DFT results

Formula & Symmetry & Case & Theory & Remark & Result \\
\hline
a-HfO2 (6.7 OH/nm²) & - & surface O atom (bonded to Hf, and to C of the adsorbate; accepting an H bond from O; 1.7 Å below the adsorbate-free surface's top heavy atom) beside intact adsorbed CF3COOH, surface coverage 0.84 nm⁻² & r2SCAN on r2SCAN+rVV10 geometries & one small patch, and a learned potential made the glass; at best metastable, as a reacted form is lower; a bond of the surface opens & Bader charge on O in the ground state -1.25 e; Q_Bader of O (final state, incl. core-hole charge) -0.73 e \\
ordered Hf0.5Zr0.5O2 & #7 & V_{Hf} center, polar orthorhombic phase, Hf and Zr in alternate (001) planes, charge -4, atom: O with 1 Zr at 1.96 Å and 1 Hf at 1.99 Å, 2.2 Å from the defect & r2SCAN & - & ground-state Bader charge of O -1.22 e; shift in the QTAIM atomic charge of O from its value in the defect-free crystal 0.10 e \\
(101) surface of α-cristobalite SiO2 with a single-silanol density of 4.9 nm⁻² & - & surface O atom (bonded to Si, and to Si of the adsorbate; level with the adsorbate-free surface's top heavy atom) beside the adsorbed product of the step O-H* + SiH(NMe2)3 → O-Si(NMe2)3* + H2, surface coverage 0.61 nm⁻² & r2SCAN on r2SCAN+rVV10 geometries & the product may have lower forms & Bader charge on O in the ground state -1.63 e; Q_Bader of O (final state, incl. core-hole charge) -0.91 e \\
clean anatase TiO2(101) surface & - & surface O atom (bonded to 2 Ti, and to Si of the adsorbate; 0.2 Å above the adsorbate-free surface's top heavy atom) beside the adsorbed product of the step SiMe3(NMe2) → SiMe3* + NMe2*, surface coverage 0.86 nm⁻² & r2SCAN on r2SCAN+rVV10 geometries & the product may have lower forms & Bader charge on O in the ground state -1.44 e; Q_Bader of O (final state, incl. core-hole charge) -0.88 e \\
a-Al2O3 (7.2 OH/nm²) & - & surface O atom (bonded to 3 Al; accepting an H bond from O; 2.9 Å below the adsorbate-free surface's top heavy atom) beside intact adsorbed SiMeCl3, surface coverage 0.90 nm⁻² & r2SCAN on r2SCAN+rVV10 geometries & one small patch, and a learned potential made the glass; the surface is metastable, as it has a lower form; at best metastable, as a reacted form is lower; a bond of the surface opens & Bader charge on O in the ground state -1.64 e; Q_Bader of O (final state, incl. core-hole charge) -0.94 e \\
m-zirconia & - & Al_{Zr}-F_{i}, charge -2, on the O site with 3 Zr at 2.05 to 2.16 Å, atom: O with 1 Al at 1.83 Å, 2 Zr at 2.07 to 2.09 Å and 1 F at 2.39 Å, 1.8 Å from the defect & r2SCAN & - & ground-state Bader charge of O -1.39 e; shift in the QTAIM atomic charge of O from its value in the defect-free crystal -0.09 e \\
wurtzite zinc oxide & - & N_{O}-Si_{Zn}, defect charge of +1 & r2SCAN & - & atoms-in-molecules (AIM) charge of one oxygen atom 2.1 Å from the defect's center -1.48 e; 2-atom average of the O net atomic charge (Bader) at 2.2 Å from the defect center -1.48 e; 3-atom average of the Zn net atomic charge (Bader) at 2.5 Å from the defect center 1.24 e; atoms-in-molecules (AIM) charge of one zinc atom 3.0 Å from the defect's center 1.28 e; atoms-in-molecules (AIM) charge of one oxygen atom 3.1 Å from the defect's center -1.27 e; 2-atom average of the Zn net atomic charge (Bader) at 3.3 Å from the defect center 1.28 e \\
hydroxyl-covered β-Ga2O3(010) slab with 5.8 terminal and 5.8 bridging OH per nm² of surface & - & O atom (in ClMoO2; bonded to Mo, and to Ga of the surface; accepting an H bond from O) of the adsorbed product of the step O-H* + MoO2Cl2 → O-MoO2Cl* + HCl, surface coverage 0.73 nm⁻² & r2SCAN on r2SCAN+rVV10 geometries & the product may have lower forms & Bader charge on O in the ground state -0.95 e; Q_Bader of O (final state, incl. core-hole charge) -0.63 e; adsorbate Bader electron gain in the core-hole state (overstates charge transfer) 0.37 \\
added oxygen atom in amorphous Ti37Al27C36 & - & one structural model, energetically preferred site, distances to Ti: 1.96, 1.98, 2.01, 2.04 Å & r2SCAN & a most stable site has a host atom moved to another place, and a lower one may have been missed; a learned potential made the glass & partial charge on oxygen from Bader analysis -1.32 e; estimated partial volume per O atom 4.2 Å^3; greatest distance moved by a host atom (one of the carbon atoms) 2.08 Å \\
cubic Y2O3 & Ia-3 & Si on Y's site, charge +1, on the Y site with 6 O at 2.25 to 2.33 Å & r2SCAN & - & 4-atom average of the O net atomic charge (Bader) at 1.7 Å from the defect center -1.59 e; 2-atom average of the O net atomic charge (Bader) at 3.0 Å from the defect center -1.42 e; atoms-in-molecules (AIM) charge of one yttrium atom 3.5 Å from the defect's center 2.20 e; atoms-in-molecules (AIM) charge of one yttrium atom 3.6 Å from the defect's center 2.20 e; 6-atom average of the Y net atomic charge (Bader) at 3.7 Å from the defect center 2.21 e; 2-atom average of the Y net atomic charge (Bader) at 3.8 Å from the defect center 2.21 e \\
bare (111)-oriented copper surface & - & O atom (bonded to S) of intact adsorbed MeSO3H, surface coverage 1.14 nm⁻² & r2SCAN on r2SCAN+rVV10 geometries & - & Bader charge on O in the ground state -1.30 e; Q_Bader of O (final state, incl. core-hole charge) -0.76 e; adsorbate Bader electron gain in the core-hole state (overstates charge transfer) 0.40 \\
bare Ir(111) & - & O atom (bonded to H and C) of intact adsorbed EtCOOH, coverage 0.98 per nm² & r2SCAN on r2SCAN+rVV10 geometries & - & Bader charge on O in the ground state -1.23 e; Q_Bader of O (final state, incl. core-hole charge) -0.79 e; adsorbate Bader electron gain in the core-hole state (overstates charge transfer) 0.53 \\
pristine am-InGaZnO4 surface & - & O atom (bonded to C, and to Zn of the surface) of intact adsorbed HCOOH, surface coverage 0.86 nm⁻² & r2SCAN on r2SCAN+rVV10 geometries & one small patch, and a learned potential made the glass; at best metastable, as a reacted form is lower; less sure, as electrons probably drifted into a level that the hole pulls down & Q_Bader of O (final state, incl. core-hole charge) -0.70 e; adsorbate Bader electron gain in the core-hole state (overstates charge transfer) 0.21 \\
bare (110)-oriented tungsten surface & - & O atom (bonded to C, and to 2 W of the surface; one of 2 alike) of intact adsorbed tricarbonyl(2,3-dimethylbutadiene)ruthenium, surface coverage 0.88 nm⁻² & r2SCAN on r2SCAN+rVV10 geometries & at best metastable, as a reacted form is lower & Bader charge on O in the ground state -1.15 e; Q_Bader of O (final state, incl. core-hole charge) -0.76 e; adsorbate Bader electron gain in the core-hole state (overstates charge transfer) 0.79 \\
sandwich of non-crystalline HfO2 between TiN(001) slabs (oxygen content raised by 5.2 atoms per nm²) & - & O atom (bonded to 3 Hf at 2.03 to 2.16 Å; 2.2 Å from the defect's centre; 4.1 Å into the amorphous HfO2 from the electrode's outer plane) at an O vacancy (4.2 Å into the amorphous HfO2 from the electrode's outer plane) in a stack & r2SCAN & one small model of the interface; the stack has a lower, rebuilt form; includes a wider rearrangement of the stack & Bader charge on O in the ground state -1.35 e; increase in electron population on the core-hole atom from states within about 1 eV of the Fermi energy 0.00 \\
alpha-tin monoxide & #129 & H_{i}-H_{i}, defect charge of +2 & r2SCAN & - & atoms-in-molecules (AIM) charge of one oxygen atom 2.9 Å from the defect's center -1.31 e; atoms-in-molecules (AIM) charge of one tin atom 3.0 Å from the defect's center 1.26 e; atoms-in-molecules (AIM) charge of one oxygen atom 3.1 Å from the defect's center -1.31 e; atoms-in-molecules (AIM) charge of one oxygen atom 3.4 Å from the defect's center -1.31 e; atoms-in-molecules (AIM) charge of one oxygen atom 3.6 Å from the defect's center -1.31 e; atoms-in-molecules (AIM) charge of one tin atom 4.0 Å from the defect's center 1.35 e \\
added oxygen atom in amorphous Ru37Ta37N26 & - & in one cell, at the highest saddle of the easiest endless path, with nearby atoms Ta 1.97, Ta 1.97, Ru 2.18 Å away & r2SCAN & a learned potential made the glass & partial charge on oxygen from Bader analysis -1.22 e; estimated partial volume per O atom 12.3 Å^3; greatest distance moved by a host atom (one of the ruthenium atoms) 0.42 Å \\
non-crystalline Al2O3 confined between the (001) faces of two TiN electrodes & - & O atom (bonded to 2 Al at 1.76 to 1.79 Å and 1 Ti at 2.18 Å; 2.1 Å into the amorphous Al2O3 from the electrode's outer plane) in a stack & r2SCAN & one small model of the interface; the stack has a lower, rebuilt form & Bader charge on O in the ground state -1.64 e; increase in electron population on the core-hole atom from states within about 1 eV of the Fermi energy -0.01 \\
distorted cubic TaN(100) without adsorbates & - & O atom (bonded to 2 Ta of the surface; one of 2 alike) of reacted O3 (split into 3 × O (on Ta)), surface coverage 0.65 nm⁻² & r2SCAN on r2SCAN+rVV10 geometries & the thin slab distorts; the surface is metastable, as it has a lower form; other products may be lower & Bader charge on O in the ground state -1.11 e; Q_Bader of O (final state, incl. core-hole charge) -0.73 e; adsorbate Bader electron gain in the core-hole state (overstates charge transfer) 0.64 \\
clean NiSi(010) (Pnma setting, b the shortest axis) & - & O atom (bonded to Ru, and to Ni of the surface) of intact adsorbed RuO4, surface coverage 0.89 nm⁻² & r2SCAN on r2SCAN+rVV10 geometries & the thin slab distorts; the surface is metastable, as it has a lower form; partly dissociated, with a bond stretched by over 18%; at best metastable, as a reacted form is lower & Bader charge on O in the ground state -0.73 e; Q_Bader of O (final state, incl. core-hole charge) -0.60 e; local spin moment m_s(O) in the ground state -0.14 μB; local spin moment of O in the presence of the core hole -0.10 μB; adsorbate Bader electron gain in the core-hole state (overstates charge transfer) 0.91 \\
Cl-covered Si(100)-p(2×1) with all dimers doubly occupied (one Cl per dimer Si) & - & O atom (in H2O, which has no bond to the surface; bonded to 2 H; donating an H bond to Cl) of reacted H2O2 (split into H2O (with no bond to the surface) and O (on Si)), surface coverage 0.85 nm⁻² & r2SCAN on r2SCAN+rVV10 geometries & other products may be lower & Bader charge on O in the ground state -1.25 e; Q_Bader of O (final state, incl. core-hole charge) -0.78 e; adsorbate Bader electron gain in the core-hole state (overstates charge transfer) 0.14 \\
fluorinated MgO(111), with 13.1 bridging F per nm² & - & surface O atom (bonded to 6 Mg; 2.2 Å below the surface's top heavy atom; one of 12 alike) & r2SCAN on r2SCAN+rVV10 geometries & - & Bader charge on O in the ground state -1.66 e; Q_Bader of O (final state, incl. core-hole charge) -0.93 e \\
wurtzite AlN & P63mc & Ge on Al's site next to O on N's site, charge 0, atom: O with 3 Al at 1.79 to 1.81 Å, part of the defect & r2SCAN & - & ground-state Bader charge of O -1.73 e \\
bare C54-TiSi2(001) & - & O atom (bonded to C, and to Si and Ti of the surface) of intact adsorbed CoCp(CO)2, coverage 0.64 per nm² & r2SCAN on r2SCAN+rVV10 geometries & the thin slab distorts; the surface is metastable, as it has a lower form; at best metastable, as a reacted form is lower; a bond of the surface opens & Bader charge on O in the ground state -1.30 e; Q_Bader of O (final state, incl. core-hole charge) -0.83 e; adsorbate Bader electron gain in the core-hole state (overstates charge transfer) 0.67 \\
bare TiN(100) surface & - & O atom (bonded to C; 6.2 Å above the adsorbate-free surface's top heavy atom) of intact adsorbed Mo(CO)6, surface coverage 0.86 nm⁻² & r2SCAN on r2SCAN+rVV10 geometries & - & Bader charge on O in the ground state -1.15 e \\
added oxygen atom in amorphous Ta36Si14N50 & - & in one cell, at the most stable site, with nearby atoms Ta 2.10, Ta 2.12, Ta 2.13, N 2.36, Ta 2.42 Å away & r2SCAN & a learned potential made the glass & partial charge on oxygen from Bader analysis -1.25 e; estimated partial volume per O atom 0.0 Å^3; greatest distance moved by a host atom (one of the nitrogen atoms) 1.11 Å \\
WC (tungsten carbide) & #187 & O_{i} center, O at its preferred site, with 3 W and 6 C in its coordination shell & r2SCAN & - & q_Bader(O) -1.09 e; QTAIM atomic basin volume of O 6.7 Å^3 \\
Si0.5Ge0.5(100), with OH on each dimer's Si and H on its Ge, on alternate sides of the row & - & O atom (in C2H4O2; bonded to C, and to Si of the surface) of reacted acetic acid (inserted into a surface Ge-Si bond), coverage 0.82 per nm² & r2SCAN on r2SCAN+rVV10 geometries & one random arrangement of the alloy; other products may be lower & Bader charge on O in the ground state -1.42 e; Q_Bader of O (final state, incl. core-hole charge) -0.83 e; adsorbate Bader electron gain in the core-hole state (overstates charge transfer) 0.35 \\
Mo(110)–amorphous SiO2–Mo(110) junction with O added at an areal density of 1.8 nm⁻² & - & O atom (bonded to 1 Si at 1.66 Å and 2 Mo at 2.11 to 2.29 Å; 1.7 Å into the amorphous SiO2 from the electrode's outer plane) in a stack & r2SCAN & one small model of the interface; the stack has a lower, rebuilt form & Bader charge on O in the ground state -1.45 e; increase in electron population on the core-hole atom from states within about 1 eV of the Fermi energy -0.03 \\
bare (111) surface of cubic bixbyite In2O3 & - & O atom (in C2H3O2; bonded to C, and to In of the surface; one of 2 alike) of reacted acetic acid (split into C2H3O2 (on In) and H (on O)), surface coverage 0.56 nm⁻² & r2SCAN on r2SCAN+rVV10 geometries & other products may be lower & Bader charge on O in the ground state -1.29 e; Q_Bader of O (final state, incl. core-hole charge) -0.75 e; adsorbate Bader electron gain in the core-hole state (overstates charge transfer) 0.20; full span of initial-state O 1s XPS shifts within the set of like atoms (highest − lowest) 0.14 eV \\
sinoite (disilicon dinitride oxide) & - & B_{Si}-F_{O}, defect charge of 0 & r2SCAN & - & atoms-in-molecules (AIM) charge of one oxygen atom 4.2 Å from the defect's center -1.64 e \\
Mo(110), with half a layer of O in threefold hollows (2×1) & - & surface O atom (bonded to 3 Mo, and to Al of the adsorbate; 0.1 Å above the adsorbate-free surface's top heavy atom) beside intact adsorbed AlMe3, coverage 0.89 per nm² & r2SCAN on r2SCAN+rVV10 geometries & at best metastable, as a reacted form is lower & Bader charge on O in the ground state -1.34 e; Q_Bader of O (final state, incl. core-hole charge) -0.88 e \\